Crystal	Space group	Method	Remark	Bulk-to-shear modulus ratio	Longitudinal sound velocity v<sub>L</sub> [km/s]	Transverse acoustic velocity [km/s]	Average sound velocity [km/s]	Θ<sub>D</sub> [K]	κ<sub>L</sub>,min [W m-1 K-1]
LuNiAl<sub>2</sub>	Cmcm, orthorhombic	r²SCAN	metallic, and in good metals electrons carry most of the heat	1.51	5.30	3.14	3.48	405	0.98
CrMn<sub>3</sub>Ga<sub>2</sub>C<sub>2</sub>	P3m1, trigonal	r²SCAN	metallic, and in good metals electrons carry most of the heat	1.49	6.22	3.70	4.09	541	1.5